Simulation summary

Calculations on the S(Te) defect (site 1 of 2) in TiTe2 [P6_3mc, No. 186] (1 in 16) with rVV10 yield a substitution energy of -1.16 eV.